Al5Rh4Ru in P4/m, No. 83 / MACE-MPA-0 (machine-learned potential) / G_Hill 121.8 GPa / isotropic Young's modulus in the Voigt–Reuss–Hill (VRH) scheme 305.1 GPa / second-order elastic constant C11 367.2 GPa / second-order elastic constant C12 122.9 GPa / second-order elastic constant C13 128.8 GPa / second-order elastic constant C33 355.0 GPa
Cu2NbO6Ta in C2/m, No. 12 / GGA-PBEsol / G_Hill 23.89 GPa / isotropic Young's modulus in the Voigt–Reuss–Hill (VRH) scheme 62.12 GPa / maximum zone-centre vibrational frequency of the computational cell 894.6 cm^-1 / enthalpy of mixing ΔH_mix from the C2/m end members CuNbO3 and CuTaO3 2.618 meV atom⁻¹ / ν_VRH 0.300 / longitudinal sound speed in the polycrystalline material 3.745 km/s
N2TaV in P31m, No. 157 / GGA-PBEsol / G_Hill 178.3 GPa / isotropic Young's modulus in the Voigt–Reuss–Hill (VRH) scheme 448.6 GPa / second-order elastic constant C11 525.9 GPa / second-order elastic constant C12 223.3 GPa / second-order elastic constant C13 150.4 GPa / second-order elastic constant C33 684.7 GPa
Sc2InAl3As6 in Pm / PET-OMat-S (machine-learned potential) / G_Hill 34.79 GPa / isotropic Young's modulus in the Voigt–Reuss–Hill (VRH) scheme 90.25 GPa / ν_VRH 0.297 / longitudinal sound speed in the polycrystalline material 4.907 km/s / isotropic aggregate VS 2.637 km/s / Debye temperature from elastic wave velocities 321.1 K
Al2Pd in P-62m, No. 189 / MEAM (force field) / G_Hill 43.42 GPa / isotropic Young's modulus in the Voigt–Reuss–Hill (VRH) scheme 117.1 GPa / energy difference ΔE with respect to the Fm-3m phase -158.0 meV atom⁻¹ / ν_VRH 0.348 / longitudinal sound speed in the polycrystalline material 5.428 km/s / isotropic aggregate VS 2.621 km/s
La3Zn3SiGe2 in R32 / PET-OMAD-S (machine-learned potential) / G_Hill 45.55 GPa / isotropic Young's modulus in the Voigt–Reuss–Hill (VRH) scheme 113.3 GPa / maximum zone-centre vibrational frequency of the computational cell 321.8 cm^-1 / enthalpy of mixing ΔH_mix from the P-6m2 end members LaZnSi and LaZnGe -1.850 meV atom⁻¹ / ν_VRH 0.243 / longitudinal sound speed in the polycrystalline material 4.525 km/s
H4SeY2 in R-3m, No. 166 / MACE-MPA-0 (machine-learned potential) / G_Hill 56.47 GPa / isotropic Young's modulus in the Voigt–Reuss–Hill (VRH) scheme 135.6 GPa / second-order elastic constant C11 172.0 GPa / second-order elastic constant C12 45.38 GPa / second-order elastic constant C13 21.65 GPa / second-order elastic constant C33 160.4 GPa
NbW3 in P4/mmm, No. 123 / PET-OMAD-S (machine-learned potential) / G_Hill 97.82 GPa / isotropic Young's modulus in the Voigt–Reuss–Hill (VRH) scheme 260.5 GPa / second-order elastic constant C11 386.5 GPa / second-order elastic constant C12 195.3 GPa / second-order elastic constant C13 190.9 GPa / second-order elastic constant C33 391.9 GPa
BiOPSr4 in I4mm, No. 107 / GGA-PBEsol / G_Hill 28.48 GPa / isotropic Young's modulus in the Voigt–Reuss–Hill (VRH) scheme 70.35 GPa / second-order elastic constant C11 87.63 GPa / second-order elastic constant C12 27.85 GPa / second-order elastic constant C13 22.71 GPa
AlInMgSe4 in Imma, No. 74 / GGA-PBEsol / G_Hill 22.56 GPa / isotropic Young's modulus in the Voigt–Reuss–Hill (VRH) scheme 60.29 GPa / maximum zone-centre vibrational frequency of the computational cell 318.8 cm^-1 / enthalpy of mixing ΔH_mix from the Fd-3m end members MgAl2Se4 and MgIn2Se4 10.85 meV atom⁻¹ / ν_VRH 0.336 / longitudinal sound speed in the polycrystalline material 4.365 km/s
PbPtS3Se in C2/m, No. 12 / PET-OMAD-S (machine-learned potential) / G_Hill 18.70 GPa / isotropic Young's modulus in the Voigt–Reuss–Hill (VRH) scheme 47.17 GPa / ν_VRH 0.262 / longitudinal sound speed in the polycrystalline material 2.943 km/s / isotropic aggregate VS 1.673 km/s / Debye temperature from elastic wave velocities 192.2 K
AsCsLi4PRb in Pmm2, No. 25 / rVV10+SOC / G_Hill 12.02 GPa / isotropic Young's modulus in the Voigt–Reuss–Hill (VRH) scheme 30.29 GPa / maximum zone-centre vibrational frequency of the computational cell 445.5 cm^-1 / enthalpy of mixing ΔH_mix from the Pmm2 end members CsRbLi4As2 and CsRbLi4P2 2.369 meV atom⁻¹ / ν_VRH 0.260 / longitudinal sound speed in the polycrystalline material 3.572 km/s
AgF6Tc in R-3, No. 148 / MACE-MPA-0 (machine-learned potential) / G_Hill 4.43 GPa / isotropic Young's modulus in the Voigt–Reuss–Hill (VRH) scheme 11.47 GPa / second-order elastic constant C11 17.50 GPa / second-order elastic constant C12 2.13 GPa / second-order elastic constant C13 6.97 GPa / second-order elastic constant C33 17.07 GPa
AlRuTi2 in Immm, No. 71 / MACE-MPA-0 (machine-learned potential) / G_Hill 71.95 GPa / isotropic Young's modulus in the Voigt–Reuss–Hill (VRH) scheme 187.2 GPa / ν_VRH 0.301 / longitudinal sound speed in the polycrystalline material 6.473 km/s / isotropic aggregate VS 3.453 km/s / Debye temperature from elastic wave velocities 461.7 K
BiK2PbSb in Ima2, No. 46 / PET-MAD-S 1.6 (machine-learned potential) / G_Hill 5.89 GPa / isotropic Young's modulus in the Voigt–Reuss–Hill (VRH) scheme 15.33 GPa / maximum zone-centre vibrational frequency of the computational cell 141.2 cm^-1 / enthalpy of mixing ΔH_mix from the Ibam end members K2PbSb2 and K2PbBi2 0.369 meV atom⁻¹ / ν_VRH 0.303 / longitudinal sound speed in the polycrystalline material 2.108 km/s
C2Nb4PSn in P-6m2, No. 187 / PET-MAD-S 1.6 (machine-learned potential) / G_Hill 83.34 GPa / isotropic Young's modulus in the Voigt–Reuss–Hill (VRH) scheme 212.7 GPa / second-order elastic constant C11 259.5 GPa / second-order elastic constant C12 97.50 GPa / second-order elastic constant C13 117.4 GPa / second-order elastic constant C33 243.2 GPa
CaGa4O8Zn in F-43m, No. 216 / GFN1-xTB (tight binding) / G_Hill 33.94 GPa / isotropic Young's modulus in the Voigt–Reuss–Hill (VRH) scheme 91.41 GPa / maximum zone-centre vibrational frequency of the computational cell 545.9 cm^-1 / ν_VRH 0.347 / longitudinal sound speed in the polycrystalline material 5.226 km/s / isotropic aggregate VS 2.531 km/s
Cd2MgS6Zn3 in Cm, No. 8 / MACE-MPA-0+D3(BJ) (machine-learned potential) / G_Hill 21.42 GPa / isotropic Young's modulus in the Voigt–Reuss–Hill (VRH) scheme 58.08 GPa / ν_VRH 0.356 / longitudinal sound speed in the polycrystalline material 4.857 km/s / isotropic aggregate VS 2.299 km/s / Debye temperature from elastic wave velocities 275.8 K
K4Li4SSeTe2 in I4mm, No. 107 / GGA-PBEsol / G_Hill 14.79 GPa / isotropic Young's modulus in the Voigt–Reuss–Hill (VRH) scheme 36.71 GPa / maximum zone-centre vibrational frequency of the computational cell 389.0 cm^-1 / enthalpy of mixing ΔH_mix from the P4mm end members K2Li2SeTe and K2Li2STe -0.087 meV atom⁻¹ / ν_VRH 0.241 / longitudinal sound speed in the polycrystalline material 3.825 km/s
Ge5Sb8Si in Cc, No. 9 / PET-MAD-S 1.6 (machine-learned potential) / G_Hill 13.47 GPa / isotropic Young's modulus in the Voigt–Reuss–Hill (VRH) scheme 35.33 GPa / ν_VRH 0.312 / longitudinal sound speed in the polycrystalline material 3.078 km/s / isotropic aggregate VS 1.610 km/s / Debye temperature from elastic wave velocities 170.4 K
Cu2Al2SSe3 in C2 / PET-OMAD-S+D3(BJ) (machine-learned potential) / G_Hill 27.16 GPa / isotropic Young's modulus in the Voigt–Reuss–Hill (VRH) scheme 73.26 GPa / ν_VRH 0.349 / longitudinal sound speed in the polycrystalline material 4.976 km/s / isotropic aggregate VS 2.398 km/s / Debye temperature from elastic wave velocities 296.8 K
Be2SSe3TeZn3 in Cm, No. 8 / PET-OMat-S (machine-learned potential) / G_Hill 34.30 GPa / isotropic Young's modulus in the Voigt–Reuss–Hill (VRH) scheme 86.57 GPa / ν_VRH 0.262 / longitudinal sound speed in the polycrystalline material 4.730 km/s / isotropic aggregate VS 2.686 km/s / Debye temperature from elastic wave velocities 320.6 K
Co2HfSi2 in I4/mmm / PET-OMAD-S (machine-learned potential) / G_Hill 103.6 GPa / isotropic Young's modulus in the Voigt–Reuss–Hill (VRH) scheme 262.7 GPa / second-order elastic constant C11 291.5 GPa / second-order elastic constant C12 138.7 GPa / second-order elastic constant C13 129.3 GPa / second-order elastic constant C33 323.5 GPa
CsKLi2Te2 in P4mm / PET-OMat-S (machine-learned potential) / G_Hill 8.09 GPa / isotropic Young's modulus in the Voigt–Reuss–Hill (VRH) scheme 20.29 GPa / second-order elastic constant C11 32.14 GPa / second-order elastic constant C12 7.00 GPa / second-order elastic constant C13 9.94 GPa / second-order elastic constant C33 14.08 GPa